Within HSE06, Ti4AlSiN2 [P-6m2] is found to have a theoretical bandgap energy of 0.0 eV.

W8Pd [I4/mmm] was studied in PET-MAD-S 1.6 (machine-learned potential), where its volume per atom equals 16 Å³ per atom.

HfTiN [P4/nmm] was studied in LAK, where its theoretical bandgap energy equals 0.0 eV.

Within PET-MAD-S 1.6 (machine-learned potential), Ti3TaIn2C2 [P3m1] is found to have a bulk modulus K of 124 GPa.

Ge5Si7 [P3m1] was studied in HISS, where its theoretical bandgap energy equals 1.3 eV.

Within LDA, Cu3AsSe4 [I-42m] (+4.5% shear strain between [110] and [001]) is found to have a N(E) within ~0.2 eV of EF of 0.345 states/eV per atom, an energy relative to the unstrained structure of 4.688 meV/atom and a shear stress of 1.562 GPa.

Within SevenNet-l3i5 (machine-learned potential), Cu2ZnSiO4 [C2/m] is found to have a volume per atom of 11 Å³ per atom.

AgInS2 [R3m] was studied in r2SCAN (remark: without LO-TO splitting), where its highest phonon wavenumber at q = 0 (without LO–TO splitting) equals 334 1/cm.

Within LDA, AuZnAl4 [I41/amd] is found to have a formation energy of -0.3 eV/atom.

As measured, Rb (phase not stated) has a band gap of 0 eV (a metal, no gap). Within WC, Rb [Fddd] is found to have a theoretical bandgap energy of 0.0 eV.

Within GFN1-xTB (tight binding), Al3PAs2 [P63mc] (-1% uniaxial strain along [1-100]) is found to have an energy relative to the unstrained structure of 0.577 meV/atom and a uniaxial normal stress (compression negative) of -0.862 GPa.

NbRuCo2 [P4/mmm] (+3% shear strain between [001] and [110]) was studied in r²SCAN+rVV10, where its N(E) within ~0.2 eV of EF equals 0.933 states/eV per atom, its average vF equals 3.476 10⁵ m/s, its energy relative to the unstrained structure equals 6.232 meV/atom and its shear stress equals 5.276 GPa.